First-principles data

With LDA, we obtain for Sc3As2Te in C2/m a mean density of states in a window of roughly ±0.4 eV centred on EF of 0.343 states/eV per atom.
With GGA-PBEsol, we obtain for substitutional Au on the Ti site in TiS (titanium(II) sulfide) in P-6m2 (1 in 18) a mean density of states in a window of roughly ±0.4 eV centred on EF of 0.406 states/eV per atom.
Calculations on Ca3Ag2Al9 in C2/m with r2SCAN+SOC yield a mean density of states in a window of roughly ±0.4 eV centred on EF of 0.238 states/eV per atom.
Calculations on W substituting for Bi in Sc5Bi3S in P63/mcm (8.33% W) with r²SCAN yield a mean density of states in a window of roughly ±0.4 eV centred on EF of 0.663 states/eV per atom.
With LDA, we obtain for C2NY6 in C2/m a mean density of states in a window of roughly ±0.4 eV centred on EF of 0.822 states/eV per atom.
With vdW-DF-cx, we obtain for a neutral Au-on-Cu antisite in AuCu4 in C2/m (30-atom cell) a mean density of states in a window of roughly ±0.4 eV centred on EF of 0.275 states/eV per atom.
Calculations on IrSn2 in Fm-3m with HSE03 yield a mean density of states in a window of roughly ±0.4 eV centred on EF of 0.378 states/eV per atom.
With GGA-PBEsol, we obtain for HfPt4ScSi2 in Amm2 a mean density of states in a window of roughly ±0.4 eV centred on EF of 0.335 states/eV per atom, an arithmetic mean of the Voigt and Reuss shear moduli of 88.11 GPa, a VRH Young's modulus of 231.8 GPa and a Poisson's ratio (Voigt–Reuss–Hill average) of 0.316.
Calculations on substitutional Ge on the Al site (site 5 of 5) in Ag3Al5 in P4mm (1 in 20) with SOGGA yield a mean density of states in a window of roughly ±0.4 eV centred on EF of 0.334 states/eV per atom.
Calculations on a neutral interstitial B atom in MoSi4Ti3 in Cmc2_1 (32-atom cell) with LDA yield a mean density of states in a window of roughly ±0.4 eV centred on EF of 0.579 states/eV per atom.
With GGA-PBEsol, we obtain for NZnZr3 in Cmcm a mean density of states in a window of roughly ±0.4 eV centred on EF of 0.664 states/eV per atom.
With r2SCAN-L, we obtain for δ-tungsten carbide a mean density of states in a window of roughly ±0.4 eV centred on EF of 0.154 states/eV per atom.
With GGA-PBEsol, we obtain for substitutional Pt on the Fe site in L21 AlCo2Fe (1 in 8) a mean density of states in a window of roughly ±0.4 eV centred on EF of 0.506 states/eV per atom, a degree of spin polarisation around EF of -15.99 %, a net spin magnetisation per cell of 37.87 μ_B and a largest single-site spin moment (m_max) of 2.749 μ_B.
With r²SCAN, we obtain for Zn substituting for Si in TiSi2 in P3212 (1 in 18) a mean density of states in a window of roughly ±0.4 eV centred on EF of 0.461 states/eV per atom.
With HSEsol, we obtain for As substituting for Cu in NiAs-type SnCu in P63/mmc (6.25% As) a mean density of states in a window of roughly ±0.4 eV centred on EF of 0.300 states/eV per atom.
Calculations on ZrPtPdIn in F-43m with optB88-vdW yield a mean density of states in a window of roughly ±0.4 eV centred on EF of 0.582 states/eV per atom.
Calculations on neutral N on the P site in AsIn4N2P in P3m1 (32-atom cell) with HISS yield a mean density of states in a window of roughly ±0.4 eV centred on EF of 0.065 states/eV per atom.
Calculations on substitutional As on the S site (site 2 of 2) in Pt3S2Se2Te2 in P3m1 (1 in 8) with r2SCAN+D3(BJ) yield a mean density of states in a window of roughly ±0.4 eV centred on EF of 0.256 states/eV per atom.
With HSE, we obtain for substitutional Cd on the Au site (next to 4 Al, 1 Au and 5 Mn) in AlAu3Mn2 in P4mm (1 in 12) a mean density of states in a window of roughly ±0.4 eV centred on EF of 0.224 states/eV per atom, a degree of spin polarisation around EF of 8.50 %, a net spin magnetisation per cell of 35.98 μ_B and a largest single-site spin moment (m_max) of 4.454 μ_B.
Calculations on Cu4PtSr in P-6m2 with LDA yield a mean density of states in a window of roughly ±0.4 eV centred on EF of 0.287 states/eV per atom.
With optB88-vdW, we obtain for substitutional As on the Si site (4-fold site) in AlCa2Rh4Si3 in C222 (1 in 9) a mean density of states in a window of roughly ±0.4 eV centred on EF of 0.443 states/eV per atom.
With WC, we obtain for substitutional Ca on the Sr site in ordered Ba0.5Sr0.5Al2 in F-43m (1 in 4) a mean density of states in a window of roughly ±0.4 eV centred on EF of 0.526 states/eV per atom.
With OFR2, we obtain for CrRhTa4 in P2/m a mean density of states in a window of roughly ±0.4 eV centred on EF of 0.647 states/eV per atom.
With vdW-DF3-opt2, we obtain for Nb8NiPt3 in I4mm a mean density of states in a window of roughly ±0.4 eV centred on EF of 0.855 states/eV per atom and a formation energy referenced to the P4/nmm phases of Nb2Pt and Nb2Ni of -0.142 meV atom⁻¹.
Calculations on Nb2VSi2 in P4/mbm with HSE yield a mean density of states in a window of roughly ±0.4 eV centred on EF of 0.446 states/eV per atom.
Calculations on substitutional Cd on the Mg site in MgRhZn in I4mm (1 in 9) with HSE yield a mean density of states in a window of roughly ±0.4 eV centred on EF of 0.221 states/eV per atom.
Calculations on CGe3Sn2 in P3m1 with LAK yield a mean density of states in a window of roughly ±0.4 eV centred on EF of 0.091 states/eV per atom.
With r2SCAN+D3(BJ), we obtain for a neutral W-on-Mo antisite (site 2 of 2) in TaWMo2S8 in Pm (24-atom cell) a mean density of states in a window of roughly ±0.4 eV centred on EF of 0.219 states/eV per atom.
With GGA-PBEsol, we obtain for Co8Ge in I4/mmm a mean density of states in a window of roughly ±0.4 eV centred on EF of 1.085 states/eV per atom, a degree of spin polarisation around EF of -48.20 % and a largest single-site spin moment (m_max) of 1.484 μ_B.
With GGA-PBEsol, we obtain for a neutral missing Cd atom in Cd3Zr in Pm-3m (32-atom cell) a mean density of states in a window of roughly ±0.4 eV centred on EF of 0.798 states/eV per atom.
Calculations on neutral S on the W site (3-fold site) in ordered WVS2.5Te1.5 in Pm (24-atom cell) with r²SCAN yield a mean density of states in a window of roughly ±0.4 eV centred on EF of 0.352 states/eV per atom.
With r2SCAN+rVV10, we obtain for substitutional Li on the In site in InNb3 in Pm-3n (1 in 8) a mean density of states in a window of roughly ±0.4 eV centred on EF of 1.230 states/eV per atom.